First-principles data

compound & symmetry & theory & highest zone-centre vibration of the computed cell [cm⁻¹] \\
\hline
Zn$_4$SnSiO$_8$ & I$\bar{4}$, #82 & AM05 & 833.6 \\